Calculated properties

DFT-HSE06 predicts that ordered ZnSe0.5Te0.5 (P3m1, no. 156) (-1% isotropic strain within the (11-20) plane) has a computed band gap of 1.26 eV. As measured, unstrained ZnSe0.5Te0.5 (alloy, F-43m) has a band gap of 2.12 eV. PET-OMat-S (machine-learned potential) gives CdPbSe2 (P4/mmm, no. 123) (at 4 GPa) a volume of 25.3 Å³/atom. SevenNet-l3i5 (machine-learned potential) gives Mg2Si (magnesium silicide) (Fm-3m, no. 225) an energy of formation of -0.10 eV/atom. As measured, it has a formation enthalpy of -63.59 kJ/mol (cubic). DFT-PBEsol predicts that PtGeSTe (R3m, no. 160) (remark: without LO-TO splitting) has a top optical phonon of 229 cm-1. PET-MAD-S 1.6 (machine-learned potential) predicts that PdPtCo2O4 (P2/m, no. 10) has a shear modulus (Hill average) of 104.2 GPa and a Young's modulus (Hill average) of 273.1 GPa. DFT-PBEsol gives Ge3Si3N8 (R3) (-2.4% biaxial strain in the (10-10) plane, other dimensions held) a computed band gap of 3.49 eV. PET-OMat-S (machine-learned potential) predicts that B4SbAs2P (P-42m, no. 111) has a shear modulus (Hill average) of 108.0 GPa, a Young's modulus (Hill average) of 250.2 GPa, an elastic constant C11 of 238.0 GPa, an elastic constant C12 of 63.86 GPa, an elastic constant C13 of 63.45 GPa and an elastic constant C33 of 240.0 GPa. DFT-PBE predicts that WGeSi (I4mm, no. 107) has an energy of formation of -0.10 eV/atom. DFT-PBE predicts that polar orthorhombic zirconium dioxide (-2.4% isotropic strain within the (100) plane) has a mean electron mass of 1.19 m_e. r²SCAN+rVV10 gives Sn4SSe2Te (Pm) (on the lattice of Ge4SSe2Te) a density of states within about 0.2 eV of the Fermi level of 0.073 states/eV per atom. SevenNet-l3i5 (machine-learned potential) gives TiGe2TaO6 (Fm-3m, no. 225) an energy of formation of -1.95 eV/atom. SevenNet-l3i5 (machine-learned potential) gives ordered CsPbCl1.5Br1.5 (Pmm2, no. 25) an energy of formation of -1.48 eV/atom.